First-principles data

formula  symmetry  functional  result
K(O2)4  P1, No. 1  r2SCAN  electrons per atom (filled shells, K 3p) 6.0; band centre from the valence band top (filled shells, K 3p) -13.82 eV; electrons per atom (filled shells, O 2p) 3.9; band centre from the valence band top (filled shells, O 2p) -6.26 eV
Mg3CuZn2  Cmcm, No. 63  r2SCAN  electrons per atom (filled shells, Cu 3d) 9.8; band centre from the Fermi level (filled shells, Cu 3d) -3.42 eV; electrons per atom (filled shells, Zn 3d) 10; band centre from the Fermi level (filled shells, Zn 3d) -7.62 eV
Ca4P6N12S  I-43m, No. 217  r2SCAN  electrons per atom (filled shells, P 3p) 1.4; band centre from the valence band top (filled shells, P 3p) -7.01 eV; electrons per atom (filled shells, N 2p) 4.5; band centre from the valence band top (filled shells, N 2p) -3.24 eV; electrons per atom (filled shells, S 3p) 5.4; band centre from the valence band top (filled shells, S 3p) -0.81 eV
dithorium triselenide  Pnma, No. 62  r²SCAN+rVV10  electrons per atom (filled shells, Th 6d) 2.6; electrons per atom (filled shells, Th 5f) 0.6; band centre from the Fermi level (filled shells, Th 5f) -2.78 eV; electrons per atom (filled shells, Se 4p) 4.4; band centre from the Fermi level (filled shells, Se 4p) -4.39 eV
LaRhZnGe2  I-4m2, No. 119  r2SCAN  electrons per atom (filled shells, La 5d) 2.2; band centre from the Fermi level (filled shells, La 5d) -2.50 eV; electrons per atom (filled shells, La 4f) 0.2; band centre from the Fermi level (filled shells, La 4f) -1.79 eV; electrons per atom (filled shells, Rh 4d) 8.5; band centre from the Fermi level (filled shells, Rh 4d) -2.28 eV
CeBr8  C2/c, No. 15  r²SCAN+rVV10  electrons per atom (filled shells, Ce 5d) 2.0; electrons per atom (filled shells, Ce 4f) 1.0; band centre from the valence band top (filled shells, Ce 4f) -1.47 eV; electrons per atom (filled shells, Br 4p) 5.1; band centre from the valence band top (filled shells, Br 4p) -1.99 eV
In2CrSbO8  Cmmm  r²SCAN+U  electrons per atom (filled shells, In 5s) 0.5; band centre from the valence band top (filled shells, In 5s) -5.32 eV; electrons per atom (filled shells, In 5p) 0.7; band centre from the valence band top (filled shells, In 5p) -3.69 eV; electrons per atom (filled shells, Cr 3d) 3.8; band centre from the valence band top (filled shells, Cr 3d) -3.53 eV
HfRh4Zn2Sn  P4/mmm, No. 123  r2SCAN  electrons per atom (filled shells, Sn 5s) 1.3; band centre from the Fermi level (filled shells, Sn 5s) -9.05 eV; electrons per atom (filled shells, Sn 5p) 2.9; band centre from the Fermi level (filled shells, Sn 5p) -4.55 eV
HfZrTiNi2Pd2As4  Pm  r2SCAN  electrons per atom (filled shells, Ni 3d) 8.9; band centre from the Fermi level (filled shells, Ni 3d) -2.38 eV; electrons per atom (filled shells, Pd 4d) 9.2; band centre from the Fermi level (filled shells, Pd 4d) -3.78 eV; electrons per atom (filled shells, As 4s) 1.6; band centre from the Fermi level (filled shells, As 4s) -12.16 eV
Pt4Cu5Ge  P-1  r2SCAN  electrons per atom (filled shells, Ge 4p) 2.9; band centre from the Fermi level (filled shells, Ge 4p) -5.20 eV
Y-114  Cc, No. 9  r²SCAN+U  electrons per atom (filled shells, O 2p) 5.2; band centre from the valence band top (filled shells, O 2p) -3.32 eV
Cu4ZnGe  Cmcm, No. 63  r2SCAN  electrons per atom (filled shells, Ge 4p) 3.4; band centre from the Fermi level (filled shells, Ge 4p) -4.12 eV
LiBiCu2O4  P4/nmm, No. 129  r²SCAN+U  electrons per atom (filled shells, O 2p) 5.1; band centre from the valence band top (filled shells, O 2p) -3.02 eV
Ta4NbMo  C2/m, No. 12  r2SCAN  electrons per atom (filled shells, Ta 5d) 3.9; band centre from the Fermi level (filled shells, Ta 5d) -1.82 eV; electrons per atom (filled shells, Nb 4d) 4.4; band centre from the Fermi level (filled shells, Nb 4d) -1.74 eV; electrons per atom (filled shells, Mo 4d) 5.4; band centre from the Fermi level (filled shells, Mo 4d) -1.97 eV
YSb2  Cmce, No. 64  r²SCAN+rVV10  electrons per atom (filled shells, Y 4d) 2.1; band centre from the Fermi level (filled shells, Y 4d) -2.43 eV; electrons per atom (filled shells, Sb 5s) 1.6; band centre from the Fermi level (filled shells, Sb 5s) -9.20 eV; electrons per atom (filled shells, Sb 5p) 3.5; band centre from the Fermi level (filled shells, Sb 5p) -2.61 eV
MgNiPtIn  F-43m, No. 216  r2SCAN  electrons per atom (filled shells, In 5p) 2.7; band centre from the Fermi level (filled shells, In 5p) -3.76 eV